{"compound": "bare Ru(0001) surface", "system": "reaction HfCp(NMe2)3 → C11H22HfN3* + H* (by C-H scission; HfCp(NMe2)3 = (cyclopentadienyl)tris(dimethylamido)hafnium) at a full inhibitor layer of pyridine (bound by pyridine → pyridine*; 2.5 per nm²), less one molecule per cell,, 1.57 nm² supercell", "method": "optB88-vdW//r2SCAN+rVV10", "remark": "not checked against measurements", "E_TS relative to the separated reactants [eV]": -1.09, "ΔE‡ (from the adsorbed state) [eV]": 0.59, "transition-state energy difference between the inhibited and uninhibited surfaces (inhibited − uninhibited, each at its best site) [eV]": 1.09, "final-state energy with products adsorbed, relative to reactants at infinite separation [eV]": -1.88}
{"compound": "Ga-As bond breaking by H2O in the water-solvated Ga(OH)2(H2O)-AsH2 cluster model of GaAs", "system": "hydrolytic cleavage in neat water with 3 additional explicit waters", "method": "PBE0-D3(BJ)/SMD//B3LYP-D4", "remark": "this method missed its lab check; no saddle was found, so a constrained structure stands in for it; includes the metal's uptake of water; the metal may hold too few waters", "Gibbs free energy change ΔG on going from the separated reactants to the second TS (Ga–As scission) at 25 °C [kJ/mol]": 92.6}
{"compound": "hydrogen-passivated Si0.5Ge0.5(100)-2×1 surface (one H on each dimer atom)", "system": "C atom (in CH3; bonded to 3 H, and to Si of the surface) of reacted AlMe3 (split into C2H6Al (on Ge) and CH3 (on Si)), coverage = 0.82/nm2", "method": "HSE06 ΔSCF on r2SCAN+rVV10 geometries", "remark": "its lab check passed, but had no case like this; one random arrangement of the alloy; other products may be lower", "C 1s XPS binding energy referred to the vacuum level of the surface before adsorption and calibrated to a single measured peak [eV]": 288.84}
{"compound": "step Sc(CH3NC(CH3)NCH2)* → Sc* + CH3NC(CH3)NCH2* on the Al/Sc-terminated Al3Sc(111) surface", "method": "rev-vdW-DF2", "remark": "this method puts whole depositions too far uphill", "reaction energy at infinite separation of the adsorbed species [eV]": 0.83}
{"compound": "gas-phase reaction ZnCl(NEt2) → ZnCl(NHEt) + C2H4", "method": "PBE0-D3(BJ)", "remark": "not checked against measurements", "molar enthalpy of reaction, Δ_rH_m, at 298 K [kJ/mol]": 97.2, "ΔS(298 K, 1 bar) for the reaction [J/(mol K)]": 173}
{"compound": "SiI3N(CH3)2 on the Si-terminated C49-TiSi2(021) surface (a < c < b)", "method": "detailed balance with unit sticking on optB88-vdW//rev-vdW-DF2", "remark": "the same calculation in rev-vdW-DF2 missed its lab check on binding energies; some starts fell apart, so it may be short-lived", "log10 k_des(200 °C) in s⁻¹": 8.9, "log10 k_des(300 °C) in s⁻¹": 10.5, "log10 k_des(400 °C) in s⁻¹": 11.6}
{"compound": "N dangling bond (backed by two Si) near the interface of Si3N4 on the polar faces of Al0.25Ga0.75N", "system": "1.8 Å into the amorphous Si3N4 from interface 2, the N face, (000-1), of Al0.25Ga0.75N against Si3N4, total charge 0, reaction: among the atoms of N• + H2, a step that breaks N-H and N-H and forms N-Si, N-H and Si-H", "method": "HSE", "remark": "one path at one site in one model; the dangling bond's spin starts on another atom; the products have a lower arrangement; not checked against measurements", "reaction energy, ΔE [eV]": 1.97}
{"compound": "2H-MoS2", "space_group": "P63/mmc", "system": "interstitial Zn", "method": "r2SCAN+rVV10 with HSE06 band edges", "remark": "a lower state may be missing; such peaks were too low in GaN", "vertical emission energy for radiative hole capture by the 0 state [eV]": 0.83}
{"compound": "amorphous SiO2 with 4.1 OH/nm²", "system": "NH3 adsorbed on a full inhibitor layer of acetic acid (bound by AcOH + OH* → C2H3O2* + H2O; 3.4 per nm²), 1.45 nm² supercell", "method": "transition-state theory on r2SCAN+rVV10", "remark": "this method missed its lab check on layers' densities and losses; one patch of a glass that a learned potential made; the slab has a lower form", "Arrhenius activation energy of molecular desorption at 250 °C [eV]": 0.43, "log10 of the prefactor of molecular desorption in s⁻¹ at 250 °C": 15.6, "log10 of the rate constant for non-dissociative desorption in s⁻¹ at 150 °C": 10.4, "log10 of the rate constant for non-dissociative desorption in s⁻¹ at 250 °C": 11.4, "log10 of the rate constant for non-dissociative desorption in s⁻¹ at 350 °C": 12.1, "log10 of the rate constant for non-dissociative desorption in s⁻¹ at 450 °C": 12.6}
{"compound": "diamond cubic Si", "system": "S_Si-O_i complex, charge +1, spin 1/2, about C1 symmetry, nucleus: Si with 4 Si at 2.35 to 2.36 Å, 5.78 Å from the atom with the most spin", "method": "r2SCAN on HSE06 geometries", "integrated spin magnetization in the atom's Voronoi volume [electrons]": 0.019}
{"compound": "single molybdenum adatom on Cu(100) whose surface layer is a quarter Zn", "method": "r2SCAN+rVV10", "remark": "the added element's arrangement is assumed", "distance to the closest Cu atom at the transition state for the easiest surface hop [Å]": 2.49, "transition-state height above the clean surface's topmost atom, for the lowest-barrier hop [Å]": 2.07, "Bader charge at the transition state of the lowest-barrier hop [e]": 0.31, "adatom spin moment magnitude (Hirshfeld) at the lowest-barrier hopping saddle point [μB]": 4.47}
{"compound": "an isolated pair of neutral Na and Te atoms", "system": "lowest electronic state found, spin-unrestricted", "method": "scalar-relativistic LDA", "remark": "unlike r2SCAN's", "N↑ − N↓ at 0.25 Å separation": 1}
{"compound": "Nb", "space_group": "Im-3m, no. 229", "system": "Cu diffusion by exchange with a vacancy, replacing niobium, with a niobium-site vacancy as its partner", "method": "r²SCAN", "remark": "this method missed its lab check on differences between solutes", "Q with thermal equilibrium vacancies [eV]": 3.59, "activation energy of diffusion at a fixed vacancy concentration [eV]": 0.80}
{"compound": "AlN(10-10), with one F on each top Al and one H on each top N, after replacing 6.5 N per nm² by 3 F each", "system": "reaction N(surface) + 3 HF(g) → 3 F(surface) + NH3(g), 0.93 nm² surface cell", "method": "HSE06//r2SCAN+rVV10", "remark": "not checked against measurements; a rebuilt layer, which a real surface needn't reach", "mean energy change of the reaction on going from zero to this coverage [eV]": -2.98, "mean reaction energy between 4.3 nm⁻² and this coverage [eV]": -3.85}
{"compound": "a free-standing (110) film of 8 cation layers cut from cubic (Fm-3m) HfO2", "system": "bare", "method": "r2SCAN+rVV10", "remark": "not checked against measurements; the film left that phase as it relaxed, and what it became depends on the search", "slab energy in excess of the bulk crystal divided by the total area of both surfaces [J m⁻²]": 1.648, "excess energy over the monoclinic bulk crystal (space group P21/c) [meV per cation]": 665.0, "size of the vacuum-level shift from one face to the other [eV]": 0.00}
{"compound": "amorphous In-Ga-Zn-O (In:Ga:Zn = 2:1:3)", "system": "Zn atom (bonded to 4 O; 2.44 Å from the defect) at an O vacancy holding one H (charge +1; as H on metal; the missing O was bonded to 2 In and 2 Zn; nearest metals In at 1.9 Å, Zn at 1.9 Å, In at 2.4 Å, Zn at 2.4 Å and Zn at 3.7 Å)", "method": "LAK on r2SCAN geometries", "remark": "such values missed their lab check; a learned potential made the glass", "C_Q (e²qQ/h) of ⁶⁷Zn [MHz]": 19.8}
{"compound": "gaseous PdOBr", "system": "name: bromooxopalladium", "method": "B2GP-PLYP-D3(BJ)//ωB97X-D3(BJ)", "remark": "not checked against measurements", "first vertical ionization energy [eV]": 10.18, "EA_vert [eV]": 3.63, "EA_adiab [eV]": 3.70, "anion VDE [eV]": 3.83}
{"compound": "elementary step RuCl(CO)3* → RuCl(CO)2* + CO* on the Ru/Si-terminated (110) surface of RuSi in the CsCl structure type", "method": "optB88-vdW//rev-vdW-DF2", "remark": "the same calculation in rev-vdW-DF2 missed its lab check; the saddle has no imaginary mode on a rigid slab", "E_TS − E_IS, with the adsorbed reactant as initial state [eV]": 0.22}
{"compound": "tetragonal (P42/nmc) Hf0.5Zr0.5O2 with Sr on 6.25% of the cation sites and compensating vacancies on 3.12% of the O sites", "system": "clamped to the polar phase's (111) plane at 0% biaxial strain, in its own lowest orientation, one quasi-random Hf15Zr15Sr2O62 cell", "method": "r2SCAN+rVV10", "remark": "not checked against measurements; the tetragonal cell is distorted, and is tetragonal only on average", "mean electronic dielectric constant": 4.80}
{"compound": "a-In-Zn-O (cation ratio In:Zn = 5:1)", "system": "In atom (bonded to 6 O; 2.89 Å from the defect) at interstitial H (charge +1; as a hydroxyl; nearest metals In at 2.6 Å, In at 2.7 Å, In at 2.9 Å, In at 3.0 Å and In at 3.2 Å)", "method": "r²SCAN", "remark": "not checked against measurements; a learned potential made the glass; without the cell's charged background, about 0.2 eV higher per unit of positive charge; with the core hole its sign may differ", "initial-state contribution to the In 1s binding energy shift from the average over In atoms in the defect-free film [eV]": 0.25, "initial-state In 1s core-level binding energy shift relative to the same atom in the defect-free structure [eV]": 0.34}
{"compound": "rutile TiO2 with 2 Al for Ti and 1 O vacancy in 16 formula units", "system": "lowest arrangement found, (110) film strained 50% of the way to the lattice of RuO2, space group Cm", "method": "LDA", "remark": "not checked against measurements; the rutile cell can't hold a distortion that may lower it; for one orientation of the dopants", "strain energy E_strain relative to the zero-stress cell [meV per formula unit]": 25.8, "average in-plane stress (tensile positive) [GPa]": 3.8, "in-plane epitaxial strain applied through basal lattice constant a (positive for tension) [%]": -1.17, "in-plane misfit strain from the c lattice constant (tensile positive) [%]": 2.83}
{"compound": "InGaZnO4", "space_group": "P2/m", "system": "Cr on Ga's site, with its cations ordered, in its lowest form at each charge", "method": "DD-r2SCAN", "remark": "not checked against measurements", "charge-state transition level (+2/+1) referenced to the VBM [eV]": 0.58, "dε(+2/+1)/dP, referenced to the VBM [meV/GPa]": -21, "d[E_C − ε(+2/+1)]/dP [meV/GPa]": 44}
{"compound": "B_Al + O_N complex at the (11-20)-plane 180° domain wall in wurtzite AlN", "system": "armchair polarity inversion boundary, defect pair with q = +1 at (0.333, 0.667, 0) and (-0.333, 0.333, 0) in nonpolar parent coordinates, areal pair density 1/(107 Å²)", "method": "r2SCAN+rVV10", "smallest B bond length, most stable domain-wall configuration [Å]": 1.51, "net Bader charge of B at its preferred position at the wall [e]": 2.27, "smallest O bond length, most stable domain-wall configuration [Å]": 1.80, "net Bader charge of O at its preferred position at the wall [e]": -1.75, "shortest bond length of B in the energetically favored domain [Å]": 1.53, "Bader charge on B in the energetically favoured domain [e]": 2.26}
{"compound": "β-Si3N4(0001) with 6.0 NH2 and 6.0 NH per nm²", "system": "reaction N-H* + Hf(NMe2)4 → N-Hf(NMe2)3* + HNMe2 (first ligand exchange), 1.50 nm² cell", "method": "HSE06-D3(BJ)//r2SCAN+rVV10", "remark": "not checked against measurements", "adsorption energy prior to reaction, negative for binding [eV]": -0.95, "energy of the separated products relative to the separated reactants [eV]": -0.75, "ΔE_rxn from the separated reactants to the adsorbed products, prior to desorption [eV]": -0.80, "desorption energy of the volatile product [eV]": 0.04}